First-principles data

[rev-vdW-DF2] Rh in place of one Si atom 1.4 Å below the Si-terminated MnP-type RhSi(011) surface, axes b < a < c: height h of Rh above the top atoms of the bare surface = -1.43 Å, Δr(Rh) relative to the lattice site = 0.33 Å, Rh–Si NN distance = 2.33 Å, Rh–Rh separation to the closest rhodium atom = 2.52 Å, q_Bader(Rh) = -0.34 e, maximum relaxation distance of any host atom = 0.47 Å
[rev-vdW-DF2] Rh_Ta in Ta(110) (site depth 2.2 Å): height h of Rh above the top atoms of the bare surface = -2.29 Å, Δr(Rh) relative to the lattice site = 0.05 Å, Rh–Ta NN distance = 2.74 Å, q_Bader(Rh) = -1.24 e, maximum relaxation distance of any host atom = 0.09 Å